Crystal  Space group  System  Method  Remark  Formation energy from the elements [eV/atom]  expt.
YV₂Al₄  I4/mmm, tetragonal  -  MACE-MPA-0 (machine-learned potential)  -  -0.36  -
CaMg₅AlGa  C2/c, monoclinic  -  PET-MAD-S 1.6 (machine-learned potential)  -  -0.14  -
Ca₃La₆BC₂Ge₃  C2/m, monoclinic  -  MS1  doubtful: it includes the strain energy of another functional's geometry  -0.28  -
Sr₂FeTaO₆  P4/mmm, tetragonal  -  DFT (PBEsol)  -  -2.69  -
Sn3S2Se4  P3m1  -  mBEEF  doubtful: it includes the strain energy of another functional's geometry  -0.33  -
Cu2ZnGeTe3Se  P1  P1 order with 42% unlike pairs  DFT (PBEsol)  -  -0.18  -
PdCoAu6  I4/mmm  -  DFT (PBEsol)  -  0.06  -
ditungsten nitride  P-31m, trigonal  -  DFT (r2SCAN)  -  -0.05  W2N (face-centred cubic, Fm-3m): formation enthalpy = -17.2 kcal/mol
NaMg₃CdP₃  Pmm2, orthorhombic  -  mBEEF  -  -0.53  -
Hf4ScGaN2  P-6m2  -  MS1  doubtful: it includes the strain energy of another functional's geometry  -1.01  -
Co₈InSiAl₆  Fmmm, orthorhombic  -  DFT (r2SCAN)  doubtful: it includes the strain energy of another functional's geometry  -0.41  -
W₂RuCo₂Si₄  P3m1, trigonal  -  DFT (r2SCAN)  -  -0.21  -
Al₂Ti₂O₇  Fd-3m, cubic  -  hybrid DFT (HSE06)  -  -2.68  -
Mg₂Pd₂Ga₃  C2/m, monoclinic  -  SevenNet-l3i5 (machine-learned potential)  -  -0.55  -
Pt₂NiSi  Fmmm, orthorhombic  -  PET-OMat-S (machine-learned potential)  -  -0.50  -
Rh₃Pt₅  I-4m2, tetragonal  -  DFT (r2SCAN)  -  -0.02  -
FeNi₅Au₂N₂  I4/mmm, tetragonal  -  DFT (LDA)  doubtful: it includes the strain energy of another functional's geometry  -0.23  -
Cd₄MnSe₄Te  I-4, tetragonal  -  PET-OMat-S (machine-learned potential)  -  -0.55  -
Sn₇C₂Si₅  R3m, rhombohedral  -  BEEF-vdW  doubtful: it includes the strain energy of another functional's geometry  0.48  -
HfPt₂Se₃Te₃  Cm, monoclinic  -  MS1  doubtful: it includes the strain energy of another functional's geometry  -0.56  -
TaMoSi₂C₄  P3m1, trigonal  -  mBEEF  -  0.20  -
In5GaP3As3  Cm  -  WC  doubtful: it includes the strain energy of another functional's geometry  -0.22  -
double perovskite Ba₂LuBiO₆  -  -  BEEF-vdW  -  -2.52  -
Cd₂Pb₂S₂SeTe  Amm2, orthorhombic  -  DFT (r2SCAN)  -  -0.54  -